1. hexagonal PdPtMg4Ge2 (space group No. 187): PET-MAD-S 1.6 (machine-learned potential) enthalpy of formation -0.52 eV/atom
2. SrMnF6 (space group R-3m): DFT (PBEsol) enthalpy of formation -3.01 eV/atom
3. tetragonal ZnRu5Nb4 (space group No. 123): DFT-LDA D(E) averaged from about 0.2 eV below to about 0.2 eV above EF 1.026 states/eV per atom
4. tetragonal CuMgCa (space group No. 129), (100) surface, 12.7 Å film: r²SCAN+D3(BJ) calculated VBM–CBM gap 0.00 eV
5. LiBeAs (space group P63mc), (11-20) surface, 3.8 Å film: DFT (PBEsol) VBM depth below vacuum 3.90 eV
6. stannite-type MnCu2GeSe4, Cu-site Ag (Ag_Cu), 1 in 8: DFT (PBEsol) D(E) averaged from about 0.4 eV below to about 0.4 eV above EF 0.227 states/eV per atom, degree of spin polarisation around EF 13.13 %, net μ_spin per cell 19.01 μ_B, largest atomic spin magnetic moment 4.038 μ_B
7. orthorhombic ZnHg4Se4Te (space group No. 44), (010) surface, 8.7 Å film: PBEsol+D3(BJ) (remark: doubtful: it includes the strain energy of another functional's geometry) surface energy σ 0.49 J/m2
8. monoclinic SnSe5 (space group No. 12), Sn-site Si (Si_Sn), 1 in 6: HSE06+D3(BJ) (remark: doubtful: it includes the strain energy of another functional's geometry) ΔE_sub 0.05 eV
9. rhombohedral BeCs4P2 (space group No. 166), (10-10) surface, 8.6 Å film: r2SCAN meta-GGA VBM depth below vacuum 1.39 eV
10. rhombohedral cesium dibromoiodide (space group No. 166), (11-20) surface, 16.1 Å film: HSE06 hybrid DFT calculated VBM–CBM gap 2.95 eV
11. L21 InNi2Zr: DFT (PBEsol) atomic volume 15.1 Å^3/atom
12. RbKAuBi (space group Ama2), Te substituting for Bi, 1 in 8: r²SCAN+D4 calculated width of the largest electronic gap close to EF 0.531 eV, calculated occupied-unoccupied gap 0.000 eV